First-principles data

Crystal & Symmetry & Case & Theory & Remark & log10 of the argon solubility (atoms per host atom) at 100 °C & log10 of the argon solubility (atoms per host atom) at 400 °C & log10 of the argon solubility (atoms per host atom) at 800 °C \\
\hline
Ru & P63/mmc & interstitial Ar, under 1 bar of Ar, if no compound forms & RPBE on rescaled r2SCAN geometries & not checked against measurements; the small cell strains the interstitial, raising its energy & -197.4 & -112.6 & -73.3 \\